DFT results

ZB GaAs, (As_Ga–Be_Ga) defect complex, charge +1, atom: Be with 4 As at 2.27 to 2.34 Å, part of the defect | r2SCAN ΔSCF (remark: such values missed their lab check, which had only other elements; one k-point can split like atoms by about 0.3 eV; functionals differ on Be's initial-state shifts; less sure, as charge may have moved towards the hole) | final-state contribution to the Be 1s core-level shift relative to Be on the Ga site in charge state -1: 0.01 eV